Calculated properties

With PBE, we obtain for NiFe2 [P-3m1, No. 164] a lattice parameter along the a axis of 4.037 angstrom and a unit-cell parameter c of 2.470 angstrom.
Calculations on a Se_Mo (q = 0) center in ordered W0.5Mo0.5Se2 [P-6m2, No. 187] (24-atom supercell, referenced to the pure elements) with PBEsol (remark: doubtful: it includes the strain energy of another functional's geometry) yield a defect formation energy of 5.10 eV.
With PBEsol, we obtain for Ti2CN [Amm2] a lattice parameter along the a axis of 4.245 angstrom, a b-axis lattice constant of 4.247 angstrom and a unit-cell parameter c of 12.75 angstrom.
With LDA, we obtain for a NiCoMn2(110) slab [P4/mmm, No. 123] (d_slab = 4.0 Å) a magnetic moment per atom of 2.25 μB/atom.
Calculations on a Sn_i (q = 0) center in Sn2SO3 [R-3m, No. 166] (periodic cell with 24 atoms) with HSE06@PBE yield a theoretical largest energy gap near the Fermi level of 1.291 eV and a theoretical E_gap (HOMO-LUMO) of 1.291 eV.
Calculations on an ordered LiTa0.5Nb0.5O3(11-20) slab [R-3, No. 148] (d_slab = 10.4 Å) with PBE (remark: doubtful: the cells may differ in a second way, such as a distortion that only some of them made, so their differences needn't come from the stated change) yield a mean nearest-neighbour distance of 1.905 angstrom.
Calculations on Al2YGe2 [P-3m1, No. 164] with PBEsol yield a density of electronic states g(E) within roughly 0.4 eV on either side of the Fermi level of 0.309 states/eV per atom.
Calculations on SnIn3 [Cmmm, No. 65] with PBE (remark: doubtful) yield a density of electronic states g(E) within roughly 0.4 eV on either side of the Fermi level of 0.466 states/eV per atom.